First-principles data

## CaGeO<sub>3</sub> wollastonite, Bi atom occupying a Ca lattice site (site 3 of 3), sublattice concentration 1/6
SevenNet-0 (machine-learned potential) results
substitution energy E<sub>sub</sub>: 4.9 eV